{"formula": "diamond cubic silicon", "case": "bismuth–platinum complex (Bi_{Si}–Pt_{Si}), charge 0, spin 1/2, about Cs symmetry, nucleus: Si with 3 Si at 2.34 Å and 1 Bi at 2.62 Å, 4.34 Å from the atom with the most spin, mean of 2 alike", "xc": "HSE06 hybrid DFT", "remark": "the ground state is unsure; the isotropic part lacks core polarization", "²⁹Si principal hyperfine coupling constant (smallest in magnitude) [MHz]": -3.71, "²⁹Si principal hyperfine coupling constant (intermediate in magnitude) [MHz]": -4.77, "silicon-29 hyperfine interaction along the principal axis of strongest coupling [MHz]": -17.3}
{"formula": "cubic yttria", "case": "nitrogen–silicon complex (N_{O}–Si_{Y}), charge -1, spin 1/2, on the Y site with 6 O at a mean 2.28 Å, about C1 symmetry, nucleus: Si with 3 O at 1.69 to 1.73 Å and 1 N at 1.74 Å, part of the defect, 3.77 Å from the atom with the most spin", "xc": "HSE06 hybrid DFT", "remark": "this charge is never the stable one; the isotropic part lacks core polarization", "²⁹Si principal hyperfine coupling constant (smallest in magnitude) [MHz]": -17.2, "²⁹Si principal hyperfine coupling constant (intermediate in magnitude) [MHz]": -17.4, "silicon-29 hyperfine interaction along the principal axis of strongest coupling [MHz]": -19.8}
{"formula": "4H-silicon carbide", "sg": "No. 186", "case": "silver incorporated on the silicon sublattice (Ag_{Si}), 4H polytype, charge +1, spin 1, on the hexagonal site of Si, about C1 symmetry, nucleus: Si with 4 C at 1.85 to 1.89 Å, 1.85 Å from the atom with the most spin", "xc": "HSE06 hybrid DFT", "remark": "the isotropic part lacks core polarization", "²⁹Si principal hyperfine coupling constant (smallest in magnitude) [MHz]": 10.6, "²⁹Si principal hyperfine coupling constant (intermediate in magnitude) [MHz]": 11.3, "silicon-29 hyperfine interaction along the principal axis of strongest coupling [MHz]": 11.7}
{"formula": "2H-aluminum nitride", "case": "carbon–silicon complex (C_{N}–Si_{Al}), charge +1, spin 1/2, about Cs symmetry, nucleus: Si with 3 N at 1.78 Å and 1 C at 1.82 Å, part of the defect, 1.82 Å from the atom with the most spin", "xc": "HSE06 hybrid DFT", "remark": "the isotropic part lacks core polarization", "²⁹Si principal hyperfine coupling constant (smallest in magnitude) [MHz]": 27.9, "²⁹Si principal hyperfine coupling constant (intermediate in magnitude) [MHz]": 28.6, "silicon-29 hyperfine interaction along the principal axis of strongest coupling [MHz]": 29.2}
{"formula": "β-silicon nitride", "case": "carbon–germanium complex (C_{Si}–Ge_{Si}), charge +1, spin 1/2, about C1 symmetry, nucleus: Si with 4 N at 1.73 Å, 1.73 Å from the atom with the most spin", "xc": "HSE06 hybrid DFT", "remark": "the isotropic part lacks core polarization", "²⁹Si principal hyperfine coupling constant (smallest in magnitude) [MHz]": 30.9, "²⁹Si principal hyperfine coupling constant (intermediate in magnitude) [MHz]": 31.7, "silicon-29 hyperfine interaction along the principal axis of strongest coupling [MHz]": 32.9}
{"formula": "HfSiO4", "sg": "I41/amd", "case": "Si on Hf's site next to a vacancy of Hf, charge 0, spin 1, about C1 symmetry, nucleus: Si with 4 O at 1.61 to 1.70 Å, 1.7 Å from the atom with the most spin", "xc": "HSE06 hybrid DFT", "remark": "the isotropic part lacks core polarization", "²⁹Si principal hyperfine coupling constant (smallest in magnitude) [MHz]": 15.2, "²⁹Si principal hyperfine coupling constant (intermediate in magnitude) [MHz]": 16.6, "silicon-29 hyperfine interaction along the principal axis of strongest coupling [MHz]": 17.0}
{"formula": "zircon (ZrSiO4)", "case": "aluminum–phosphorus complex (Al_{Si}–P_{Si}), charge +1, spin 1/2, about Cs symmetry, nucleus: Si with 4 O at 1.62 to 1.63 Å, 3.54 Å from the atom with the most spin, mean of 2 alike", "xc": "HSE06 hybrid DFT", "remark": "the isotropic part lacks core polarization", "²⁹Si principal hyperfine coupling constant (smallest in magnitude) [MHz]": 0.58, "²⁹Si principal hyperfine coupling constant (intermediate in magnitude) [MHz]": 1.49, "silicon-29 hyperfine interaction along the principal axis of strongest coupling [MHz]": 1.57}
{"formula": "α-quartz silica", "case": "technetium incorporated on the silicon sublattice (Tc_{Si}), charge 0, spin 1/2, about C2 symmetry, nucleus: Si with 4 O at 1.60 to 1.62 Å, 3.16 Å from the atom with the most spin, mean of 2 alike", "xc": "HSE06 hybrid DFT", "remark": "the ground state is unsure; the isotropic part lacks core polarization", "²⁹Si principal hyperfine coupling constant (smallest in magnitude) [MHz]": 0.01, "²⁹Si principal hyperfine coupling constant (intermediate in magnitude) [MHz]": -0.67, "silicon-29 hyperfine interaction along the principal axis of strongest coupling [MHz]": -2.45}
{"formula": "zincblende SiGe", "case": "iron incorporated on the silicon sublattice (Fe_{Si}), an ordered alloy, charge -2, spin 2, about Td symmetry, nucleus: Si with 4 Ge at 2.39 to 2.41 Å, 7.87 Å from the atom with the most spin, mean of 12 alike", "xc": "HSE06 hybrid DFT", "remark": "the isotropic part lacks core polarization", "²⁹Si principal hyperfine coupling constant (smallest in magnitude) [MHz]": -0.83, "²⁹Si principal hyperfine coupling constant (intermediate in magnitude) [MHz]": -0.85, "silicon-29 hyperfine interaction along the principal axis of strongest coupling [MHz]": -1.61}
{"formula": "sinoite (disilicon dinitride oxide)", "case": "aluminum–oxygen complex (Al_{Si}–O_{N}), charge +1, spin 1/2, about C1 symmetry, nucleus: Si with 1 O at 1.61 Å and 3 N at 1.70 to 1.78 Å, 1.78 Å from the atom with the most spin", "xc": "HSE06 hybrid DFT", "remark": "the isotropic part lacks core polarization", "²⁹Si principal hyperfine coupling constant (smallest in magnitude) [MHz]": 24.0, "²⁹Si principal hyperfine coupling constant (intermediate in magnitude) [MHz]": 24.1, "silicon-29 hyperfine interaction along the principal axis of strongest coupling [MHz]": 24.9}
{"formula": "HfZrO4 (HZO)", "sg": "No. 7", "case": "lanthanum–silicon complex (La_{Zr}–Si_{Hf}), polar orthorhombic phase, Hf and Zr in alternate (001) planes, charge 0, spin 1/2, about C1 symmetry, nucleus: Si with 4 O at 1.66 to 1.70 Å, part of the defect, 2.81 Å from the atom with the most spin", "xc": "HSE06 hybrid DFT", "remark": "a lower, rearranged state exists; the isotropic part lacks core polarization", "²⁹Si principal hyperfine coupling constant (smallest in magnitude) [MHz]": 0.84, "²⁹Si principal hyperfine coupling constant (intermediate in magnitude) [MHz]": 2.06, "silicon-29 hyperfine interaction along the principal axis of strongest coupling [MHz]": 2.08}
{"formula": "α-aluminum oxide", "case": "calcium–silicon complex (Ca_{Al}–Si_{Al}), charge +1, spin 1/2, about C1 symmetry, nucleus: Si with 6 O at 1.80 to 1.84 Å, part of the defect, 5.28 Å from the atom with the most spin", "xc": "HSE06 hybrid DFT", "remark": "the isotropic part lacks core polarization", "²⁹Si principal hyperfine coupling constant (smallest in magnitude) [MHz]": -0.07, "²⁹Si principal hyperfine coupling constant (intermediate in magnitude) [MHz]": 0.33, "silicon-29 hyperfine interaction along the principal axis of strongest coupling [MHz]": 0.38}